First-principles data

| formula | space group | system | theory | remark | (V − V0)/V0 [%] |
|---|---|---|---|---|---|
| C7H7Cl2CuN7 | P-1 | pressurized to 1.5 GPa | r2SCAN+D3(BJ) | - | -8.349 |
| Sr2SnI6 | R-3m | pressurized to 3 GPa | HSE06+D3 | - | -16.12 |
| HfWTi3C5 | R3m | pressurized to 6 GPa | r²SCAN | - | -2.033 |
| Cu7Si2 | P-3m1 | at 6 GPa | r²SCAN | - | -3.395 |
| Y4Zn3Ga | R-3m | pressurized to 2 GPa | r²SCAN | - | -2.786 |
| Ru2Co3Si10 | R-3m | pressurized to 7.5 GPa | r²SCAN | - | -3.511 |
| Ta2TiSi2C5 | P3m1 | pressurized to 5 GPa | r²SCAN | - | -2.329 |
| Pb2RuTaO6 | P4/mmm | pressurized to 15 GPa | r²SCAN | - | -6.419 |
| Nd2MnReSn2 | P-4m2 | pressurized to 3 GPa | GGA-PBEsol | doubtful | -3.972 |
| rhombohedral silver bismuth selenide | - | pressurized to 6 GPa | HSE | - | -8.086 |
| Ge2SiC | R-3m | at 0.5 GPa | r2SCAN+rVV10 | - | -0.551 |
| Ta4Pd | I4/m | pressurized to 2.5 GPa | r²SCAN | - | -1.176 |
| GaS (gallium(II) sulfide) | R-3m | pressurized to 2 GPa | HSE06+D3 | - | -6.616 |
| Mg4HgTe5 | R-3m | pressurized to 2 GPa | r²SCAN | - | -3.581 |
| CaAg2Se4 | I4_1/a | pressurized to 3 GPa | r²SCAN | - | -6.498 |
| hexagonal SrNiO3 | P63/mmc | at 3 GPa | HSE | - | -2.714 |